Within LAK ΔSCF on r²SCAN geometries, an O atom (neighbours Zn at 2.05 Å (which has 4 O), In at 2.07 Å (5 O), In at 2.15 Å (5 O), In at 2.39 Å (5 O); 3.62 Å from the defect) at an O vacancy holding one H (charge -1; as H on metal; the missing O was bonded to 2 In and 2 Zn; nearest metals Zn at 1.9 Å, In at 1.9 Å, Zn at 2.1 Å, In at 2.4 Å and Zn at 2.7 Å) in In-Zn-O in the amorphous phase (In:Zn at. ratio 1:3) (remark: not checked against measurements; a learned potential made the glass; it may ionize in a larger cell; metals trap two of the electrons, and in HSE06 such forms are almost never as stable as charge +1; without the cell's charged background, about 0.2 eV higher per unit of positive charge) is found to have a core-level O 1s binding-energy shift (relative to its element's mean in the defect-free film) of -0.01 eV. Within rev-vdW-DF2//r²SCAN+rVV10, the ligand transfer F* + AlCl(CH3)2 → Cl* + AlF(CH3)2, which hands Cl to a top Ni atom (originally bonded to 5 F) on (110) NiF2 (simulation cell with a 1.20 nm² cross-section parallel to the surface) (remark: not checked against measurements) is found to have an adsorption energy before reaction (negative if bound) of -1.99 eV. Within harmonic transition-state theory on RPBE//rev-vdW-DF2, the reaction Rh(MeCp)(chd)* → Rh(cyclo[CH2CHCHCHCHCH])(MeCp)* + H* on Rh(111) precovered with 10.2 H per nm² (1.57 nm² cell, chd: 1,3-cyclohexadiene) (remark: may be too fast, as any rise to the separated fragments isn't counted; the reactant is unbound in this method, so this means little) is found to have a log10 of the forward rate constant in s⁻¹ (200 °C) of 5.5, a log10 of the forward rate constant in s⁻¹ (300 °C) of 6.8 and a log10 of the forward rate constant in s⁻¹ (400 °C) of 7.7. Within G0W0@ωB97X-D3(BJ)//ωB97X-D3(BJ), gaseous MoCp(CO)2 (name: dicarbonyl(cyclopentadienyl)molybdenum) (remark: not checked against measurements) is found to have a binding energy of occupied level 7 (counted from the highest, with levels of like energy grouped) of 13.6 eV, a binding energy of occupied level 8 (counted from the highest, with levels of like energy grouped) of 14.2 eV, a binding energy of occupied level 9 (counted from the highest, with levels of like energy grouped) of 14.2 eV, a binding energy of occupied level 10 (counted from the highest, with levels of like energy grouped) of 14.5 eV, a binding energy of occupied level 11 (counted from the highest, with levels of like energy grouped) of 14.6 eV and a binding energy of occupied level 12 (counted from the highest, with levels of like energy grouped) of 14.7 eV. Copper at an interstitial site in Si (uncharged, spin moment 1 μ_B per defect, 1e20 defects per cm³) was studied in PBEsol (partly with r²SCAN force constants) + T-matrix and Boltzmann transport (remark: the same calculation in r2SCAN missed its lab check; leaves out scattering by the defect's spin or reorientation; sensitive to a small gap between the defect's levels), where its lattice thermal conductivity at 300 K (free paths limited by boundaries to 20 nm) equals 12.4 W/(m K), its lattice thermal conductivity at 300 K (free paths limited by boundaries to 100 nm) equals 23.8 W/(m K) and its lattice thermal conductivity at 300 K (free paths limited by boundaries to 1000 nm) equals 36.1 W/(m K). Within r²SCAN+rVV10, Nb_5 on hydroxylated monoclinic HfO2(-111), terminal OH density 2.3 nm⁻², bridging OH density 2.3 nm⁻² (remark: this method missed its lab check; reactions weren't searched for, so a lower one may exist) is found to have an energy of a form that breaks surface bonds, relative to the lowest intact form of -2.60 eV. Within rev-vdW-DF2, splitting of Si(CH3)2* into co-products SiCH3* and CH3* on the (111) face of platinum is found to have a Si-C distance in the transition state (breaking bond) of 2.12 Å, a magnitude of the transition state's imaginary frequency (rigid slab) of 150 cm-1, a net Bader charge on the adsorbate in the transition state of 1.27 e and a zero-point correction to the forward barrier of -0.01 eV. Within rev-vdW-DF2, the band of the antisymmetric deformation of CH3 bonded to Mo and Si (mixed with the umbrella of CH3 bonded to Mo and Si; the lower in wavenumber of 2 such; one mode per cell) at the reacting site after the step SiHMe3 → SiMe3* + H* on Mo(110) (clean) (cell covering 1.1 square nanometres) (remark: such values missed their lab check in r2SCAN+rVV10; the product may have lower forms) is found to have a harmonic wavenumber of 1265 cm-1. Within r2SCAN meta-GGA, an O atom (neighbours In at 2.06 Å (which has 4 O), In at 2.18 Å (5 O), In at 2.20 Å (6 O); 3.26 Å from the defect) at an O vacancy holding one H (charge 0; as H on metal; the missing O was bonded to 2 In and 2 Ga; nearest metals Ga at 2.0 Å, Ga at 2.0 Å, In at 2.5 Å, In at 2.5 Å and In at 3.5 Å) in amorphous InGaZnO_x (In/Ga/Zn molar ratio 2/3/1) (remark: a learned potential made the glass; this form is never the stable one in HSE06) is found to have a net s spin on the atom (in its PAW sphere) of 0.005 electrons and a net p spin on the atom (in its PAW sphere) of 0.047 electrons. Within RPBE on r²SCAN geometries, platinum diffusing by the vacancy mechanism in Al1 N1 Ti2 [P6_3/mmc] (on the Al sublattice, in a pair with one Al vacancy) (remark: the same calculation in r2SCAN missed its lab check) is found to have an activation energy of diffusion at a fixed vacancy concentration of 0.76 eV. The band of the antisymmetric Si-O stretch of O bonded to two Si (one mode per cell) at the reacting site after the step O-H* + SiMe3(OEt) → O-SiMe2(OEt)* + CH4 on α-cristobalite SiO2(101) surface with 4.9 single silanol groups per nm² (cell covering 1.6 square nanometres) was studied in rev-vdW-DF2 (remark: such values missed their lab check in r2SCAN+rVV10; the product may have lower forms), where its harmonic wavenumber equals 1153 cm-1. Within one-shot HSE06 on r²SCAN+rVV10 orbitals and geometries, free-standing GeO2 in the rutile structure (P42/mnm, (001) slab, thickness = 10 cation layers) (2×2 slab model with a 78 Å² cross section, 8 H2O added to each of its two faces) (remark: this method missed its lab check; sensitive to the arrangement of H; the k-mesh can miss a band edge) is found to have an ionisation energy (from the bulk band edge, mean of both faces) of 7.17 eV. Within HSE06 ΔSCF on r²SCAN geometries, a magnesium atom occupying a gallium lattice site next to fluorine at an interstitial site in Ga1 N1 (charge 0, atom: N with 1 F at 1.51 Å and 3 Ga at 1.96 to 2.01 Å, 1.5 Å from the defect) (remark: such values missed their lab check) is found to have a core-level N 1s binding-energy shift (relative to the perfect crystal) of 2.59 eV. Within HSE06 hybrid DFT, a beryllium atom occupying a boron lattice site next to a beryllium atom occupying a boron lattice site in h-BN [P6_3/mmc] (at the measured lattice, charge +1, spin 3/2, about C1 symmetry, nucleus: Be with 4 N at 1.62 to 1.95 Å, part of the defect, 1.62 Å from the atom with the most spin) is found to have an isotropic ⁹Be hyperfine coupling a of 4.08 MHz, an axial ⁹Be hyperfine coupling b (A∥ = a + 2b) of 0.26 MHz, a quadrupole coupling eQVzz/h of ⁹Be of 0.84 MHz, a field-gradient asymmetry η of 0.66, a net spin on the atom (in its Voronoi cell) of 0.000 electrons and a net s spin on the atom (in its PAW sphere) of -0.009 electrons. Within r2SCAN meta-GGA, an oxygen vacancy (V_O) in the vicinity of the β-Ga2O3(-201)/amorphous SiO2 interface (0.9 Å into β-Ga2O3 from interface 2, site bonded to 3 Ga) (remark: one site in one model; a metastable level in HSE06; the same calculation in HSE06 missed its lab check) is found to have a transition level above valence band of β-Ga2O3 (+1/0) of 1.06 eV. Within r²SCAN+rVV10 on rev-vdW-DF2 geometries, an ordered monolayer of the phosphonic acid C6H7O3P (R-PO(OH)2 → RPO3* + H2, R = phenyl) on unmodified gold (111) (areal density 3.92 nm⁻², 2-molecule supercell) (remark: not checked against measurements; without the herringbone reconstruction) is found to have a reaction energy per molecule (from the uncoated surface and the gas, negative if favourable) of 0.79 eV and a work function of the uncoated surface of 5.30 eV.